[r²SCAN+rVV10] a free-standing (111) film of 5 cation layers cut from polar orthorhombic (Pca21) ZrO2, polar axis c, with 1 × (O²⁻ added on the positive face and O²⁻ taken off on the negative face) per 46 Å² cell (remark: not checked against measurements): ratio of mid-film to bulk polar displacement along the bulk polar direction = 185 %, size of the in-plane polar shift between the cation and anion sublattices in the middle of the film = 0.430 Å, polar displacement of cations relative to anions at the film center, toward the positive surface = 0.321 Å
[r²SCAN+rVV10] isolated HfO2(110) slab of 5 cation layers cleaved from the bulk polar orthorhombic Pmn21 phase, +3% biaxially strained bare slab, indexed to a 3.4 × 5.1 × 3.8 Å cell (remark: not checked against measurements): ratio of mid-film to bulk polar displacement along the bulk polar direction = 102 %, size of the in-plane polar shift between the cation and anion sublattices in the middle of the film = 0.345 Å, size of the out-of-plane polar shift between the cation and anion sublattices in the middle of the film = 0.000 Å
[r²SCAN+rVV10] unsupported 4-cation-layer (110) slab cleaved from ferroelectric o-Hf0.5Zr0.5O2 (Pca21), [001] polar axis, Hf and Zr on alternating atomic planes, pristine surfaces (remark: not checked against measurements): ratio of mid-film to bulk polar displacement along the bulk polar direction = 80 %, size of the in-plane polar shift between the cation and anion sublattices in the middle of the film = 0.231 Å, size of the out-of-plane polar shift between the cation and anion sublattices in the middle of the film = 0.000 Å